First-principles data

Crystal & Space group & Case & Theory & Remark & Result \\
\hline
Ba$_{3}$SmInS$_{6}$ & R-3c & In-site Hg (Hg$_\text{In}$), 1 out of 4 & r²SCAN & doubtful: the cell isn't fully relaxed & total spin moment m$_{s}$ of the cell 19 μ_B; largest single-site spin moment (m$_{max}$) 5.207 μ_B \\
MgZn$_{5}$S$_{5}$Se & Cm & neutral Zn monovacancy (V$_\text{Zn}$) (site 1 of 5), 36 atoms per supercell & r²SCAN & - & total spin moment m$_{s}$ of the cell 1.937 μ_B; largest single-site spin moment (m$_{max}$) 0.305 μ_B \\
stannite-type CZTS & - & Cu-site Ti (Ti$_\text{Cu}$), 1 out of 8 & r2SCAN+D3(BJ)-ATM & doubtful: the moment doesn't fit the electron count, so bands are partly filled on this k-mesh & total spin moment m$_{s}$ of the cell 1.638 μ_B; largest single-site spin moment (m$_{max}$) 1.239 μ_B \\
In3Ga3As2Sb4 & P3m1 & neutral As-on-Ga antisite (site 1 of 3), 36-atom cell & r²SCAN & doubtful & total spin moment m$_{s}$ of the cell 0.222 μ_B; largest single-site spin moment (m$_{max}$) 0.029 μ_B \\
pyrite-type zinc peroxide & - & Zn-site Ir (Ir$_\text{Zn}$), 1 out of 8 & r²SCAN & - & total spin moment m$_{s}$ of the cell 1 μ_B; largest single-site spin moment (m$_{max}$) 0.086 μ_B \\
SrLa2S2F4 & I4/mmm & Bi substituting for S, 1 in 8 & PBEsol+D3(BJ) & - & total spin moment m$_{s}$ of the cell 1 μ_B; largest single-site spin moment (m$_{max}$) 0.451 μ_B \\
MgHf$_{2}$Ni$_{9}$ & C2/m & Ni-site Co (Co$_\text{Ni}$) (site 2 of 3), 1 out of 27 & GGA-PBEsol & doubtful & total spin moment m$_{s}$ of the cell 4.648 μ_B \\
Cu$_{3}$Nb$_{2}$O$_{8}$ & P-1 & Nb-site W (W$_\text{Nb}$), 1 out of 4 & SOGGA11 & not the ground state; doubtful: the cells may be in different spin or electronic states, so their differences needn't come from the stated change & total spin moment m$_{s}$ of the cell 3.055 μ_B; largest single-site spin moment (m$_{max}$) 0.535 μ_B \\
manganese carbonate & P2/c & C-site Ge (Ge$_\text{C}$), 1 out of 6 & r²SCAN & not the ground state & total spin moment m$_{s}$ of the cell 30 μ_B; largest single-site spin moment (m$_{max}$) 4.384 μ_B \\
copper indium telluride & I-42d & Cu-site Mn (Mn$_\text{Cu}$), 1 out of 10 & PBEsol+SOC & doubtful: the moment doesn't fit the electron count, so bands are partly filled on this k-mesh & total spin moment m$_{s}$ of the cell 4.761 μ_B; largest single-site spin moment (m$_{max}$) 4.089 μ_B; maximum absolute site-resolved orbital moment m$_{orb}$ 0.031 μ_B \\
M-type lutetium tantalate & - & Lu-site Re (Re$_\text{Lu}$), 25% Re substitution & r²SCAN & - & total spin moment m$_{s}$ of the cell 2 μ_B \\
Mn$_{3}$WO$_{6}$ & R-3 & W-site Ta (Ta$_\text{W}$) (site 1 of 2), 1 out of 4 & PBEsol+SOC & not the ground state & total spin moment m$_{s}$ of the cell 58.96 μ_B; largest single-site spin moment (m$_{max}$) 4.342 μ_B; maximum absolute site-resolved orbital moment m$_{orb}$ 0.037 μ_B \\
magnesium zirconate & R-3 & Mg-site Li (Li$_\text{Mg}$), 1 out of 8 & r2SCAN+D3(BJ)-ATM & - & total spin moment m$_{s}$ of the cell 1 μ_B; largest single-site spin moment (m$_{max}$) 0.124 μ_B \\
BaInTaO5 & C2/c & neutral In-on-Ta antisite, 32-atom cell & r²SCAN & - & total spin moment m$_{s}$ of the cell 2 μ_B; largest single-site spin moment (m$_{max}$) 0.531 μ_B \\
K2PdNiH6 & P-3m1 & Al substituting for Ni, 1 in 6 & HSE06 & doubtful & total spin moment m$_{s}$ of the cell 1 μ_B; largest single-site spin moment (m$_{max}$) 0.315 μ_B \\
Sb4Se3Te3 & - & Sn substituting for Sb (site 1 of 4) in a sheet, 12.5% Sn & WC & doubtful: the moment doesn't fit the electron count, so bands are partly filled on this k-mesh & total spin moment m$_{s}$ of the cell 0.757 μ_B; largest single-site spin moment (m$_{max}$) 0.120 μ_B \\
GeBi$_{4}$Te$_{7}$ & P-3m1 & Bi-site Nb (Nb$_\text{Bi}$) (site 2 of 2), 1 out of 12 & rVV10 & - & total spin moment m$_{s}$ of the cell 2 μ_B; largest single-site spin moment (m$_{max}$) 1.437 μ_B \\
Fr$_{2}$HCl & R-3m & Fr-site Ba (Ba$_\text{Fr}$), 1 out of 14 & LDA & doubtful & total spin moment m$_{s}$ of the cell 0.015 μ_B; largest single-site spin moment (m$_{max}$) 0.000 μ_B \\
scheelite-type hafnium germanate & - & Hf-site Mn (Mn$_\text{Hf}$), 1 out of 4 & MS1 & - & total spin moment m$_{s}$ of the cell 3 μ_B; largest single-site spin moment (m$_{max}$) 2.853 μ_B \\
LiLa2FeO6 & R-3 & Hf substituting for La, 1 in 8 & GGA-PBEsol & not the ground state & total spin moment m$_{s}$ of the cell 11 μ_B; largest single-site spin moment (m$_{max}$) 2.084 μ_B \\
ordered Sn$_{1.5}$Si$_{1.5}$N$_{4}$ & C2 & Si-site Ga (Ga$_\text{Si}$) (site 2 of 2), 1 out of 6 & LDA & - & total spin moment m$_{s}$ of the cell 1 μ_B; largest single-site spin moment (m$_{max}$) 0.060 μ_B \\
potassium tetrabromoplatinate(II) & P4/mmm & Br-site Se (Se$_\text{Br}$), 1 out of 16 & BLYP & - & total spin moment m$_{s}$ of the cell 1 μ_B; largest single-site spin moment (m$_{max}$) 0.542 μ_B \\
fergusonite gadolinium niobate & - & Gd-site Eu (Eu$_\text{Gd}$), 1 out of 4 & GGA-PBEsol & - & total spin moment m$_{s}$ of the cell 27 μ_B; largest single-site spin moment (m$_{max}$) 6.874 μ_B \\
CaGe2O5 & Pbam & P substituting for O (site 4 of 4), 1 in 20 & GGA-PBEsol & - & total spin moment m$_{s}$ of the cell 1 μ_B; largest single-site spin moment (m$_{max}$) 0.398 μ_B \\
HgMnF6 & R-3 & neutral Hg vacancy, 32-atom cell & r2SCAN+rVV10 & - & total spin moment m$_{s}$ of the cell 10 μ_B; largest single-site spin moment (m$_{max}$) 2.557 μ_B \\
nickel perrhenate & P-3m1 & neutral Re monovacancy (V$_\text{Re}$), 33 atoms per supercell & r²SCAN & - & total spin moment m$_{s}$ of the cell 7 μ_B; largest single-site spin moment (m$_{max}$) 1.710 μ_B \\
K$_{2}$AuAgO$_{4}$ & Amm2 & neutral Au monovacancy (V$_\text{Au}$), 32 atoms per supercell & MVS & - & total spin moment m$_{s}$ of the cell 2.993 μ_B; largest single-site spin moment (m$_{max}$) 0.776 μ_B \\
Be$_{2}$H$_{4}$BNO$_{3}$F$_{2}$ & R3 & B-site Sn (Sn$_\text{B}$), 1 out of 4 & r2SCAN-L & - & total spin moment m$_{s}$ of the cell 1 μ_B; largest single-site spin moment (m$_{max}$) 0.417 μ_B \\
Cs2OsZnC6N6 & Fm-3m & Rh substituting for Os, 1 in 4 & optB88-vdW & - & total spin moment m$_{s}$ of the cell 1 μ_B; largest single-site spin moment (m$_{max}$) 0.563 μ_B \\
pyrite-type SnO2 & Pa-3 & Mg substituting for Sn, 1 in 16 & N12 & - & total spin moment m$_{s}$ of the cell 2 μ_B; largest single-site spin moment (m$_{max}$) 0.191 μ_B \\
Ga8P3As5 & Cm & neutral P vacancy (site 1 of 3), 32-atom cell & r²SCAN & doubtful & total spin moment m$_{s}$ of the cell 0.333 μ_B; largest single-site spin moment (m$_{max}$) 0.054 μ_B \\
TiMnO4 & P21/c & neutral Ti-on-Mn antisite, 36-atom cell & r²SCAN & - & total spin moment m$_{s}$ of the cell 3 μ_B; largest single-site spin moment (m$_{max}$) 2.563 μ_B \\